First-principles data

amorphous SiO₂ slab with an areal density of 4.1 OH per nm², etch step (*O)3Si(OH) + HCl(g) + H2O(g) → (*O)3SiCl + H2O(g) + H2O(g) (HCl replacing OH, with H2O as the proton's relay), at a site where one Si atom starts bonded to O at 1.59, O at 1.61, O at 1.64, O at 1.65 Å, 1.45 nm² cell | HSE06-D3(BJ)//r2SCAN+rVV10 (remark: r2SCAN+rVV10 missed its lab check on barriers; a higher saddle may lie on the way; one patch of a glass that a learned potential made; one site of one small amorphous model; the saddle covers only a later part of the step; the surface is metastable, as it has a lower form) | activation energy from the adsorbed state: 1.18 eV | energy of the TS referenced to the separated reactants: 0.01 eV | overall barrier including desorption (largest rise from any state to a later one): 1.63 eV